{"compound": "Sc2SnTe4", "space_group": "C2/m, monoclinic", "method": "r2SCAN", "formation energy [eV per atom]": -1.1}
{"compound": "Ag26ZnF27", "space_group": "Fm-3m, cubic", "method": "r2SCAN", "formation energy [eV per atom]": -1.2}
{"compound": "La4PtO8", "space_group": "C2/m, monoclinic", "method": "r²SCAN+U+rVV10", "formation energy [eV per atom]": -3.0}
{"compound": "SrPtSb", "space_group": "P-6m2, hexagonal", "method": "r2SCAN", "formation energy [eV per atom]": -1.1}
{"compound": "ErNb2Fe9", "space_group": "R-3m, rhombohedral", "method": "r2SCAN", "formation energy [eV per atom]": 0.0}
{"compound": "Ag2ZnSiSe4", "space_group": "Pc, monoclinic", "method": "HSE06", "formation energy [eV per atom]": -0.5}
{"compound": "LaBiO3", "space_group": "R3c, rhombohedral", "method": "r²SCAN+rVV10", "formation energy [eV per atom]": -2.5}
{"compound": "Zr2Co2Zn", "space_group": "Immm, orthorhombic", "method": "r2SCAN", "formation energy [eV per atom]": -0.3}
{"compound": "Ca3Al3N5", "space_group": "P-1, triclinic", "method": "r2SCAN", "formation energy [eV per atom]": -1.4}
{"compound": "Ca5Pb2HgBr16", "space_group": "Cm, monoclinic", "system": "spin-unpolarized", "method": "HSEsol", "formation energy [eV per atom]": -1.7}
{"compound": "TaNi15Si24", "space_group": "P3m1, trigonal", "method": "r2SCAN", "formation energy [eV per atom]": -0.3}
{"compound": "Ag8Cd15Al8RhO32", "space_group": "I-4, tetragonal", "method": "r2SCAN", "formation energy [eV per atom]": -1.6}
{"compound": "Zr2V4H", "space_group": "Cm", "system": "no spin", "method": "r2SCAN", "formation energy [eV per atom]": -0.1}
{"compound": "Ta5Mo4Co", "space_group": "P4/mmm, tetragonal", "method": "PBEsol", "formation energy [eV per atom]": -0.2}
{"compound": "NaAuTe", "space_group": "F-43m", "system": "no spin", "method": "r²SCAN+rVV10", "formation energy [eV per atom]": -0.5}
{"compound": "Cd(C5H3O2N2)(N3)", "space_group": "P2_1/c, monoclinic", "method": "r2SCAN", "formation energy [eV per atom]": -0.1}
{"compound": "Ba3MgSi2O8", "space_group": "C2/c, monoclinic", "method": "r2SCAN", "formation energy [eV per atom]": -3.2}
{"compound": "Nb8Rh23Ir", "space_group": "P4/mmm, tetragonal", "method": "r2SCAN", "formation energy [eV per atom]": -0.6}
{"compound": "LiSr3TaO6", "space_group": "R-3c, rhombohedral", "method": "HSE06", "formation energy [eV per atom]": -2.9}
{"compound": "Ni4ScSb3O12", "space_group": "P1, triclinic", "method": "r²SCAN+U+rVV10", "formation energy [eV per atom]": -1.7}
{"compound": "AgIn31Sn16S16", "space_group": "P2, monoclinic", "method": "r²SCAN+rVV10", "formation energy [eV per atom]": -0.3}
{"compound": "Co47NiGa16", "space_group": "Fmm2, orthorhombic", "method": "r2SCAN", "formation energy [eV per atom]": 0.0}
{"compound": "B19 VPt", "method": "r2SCAN", "formation energy [eV per atom]": -0.7}
{"compound": "Ba16Hf7GeO32", "space_group": "P4/mmm, tetragonal", "method": "r2SCAN", "formation energy [eV per atom]": -3.3}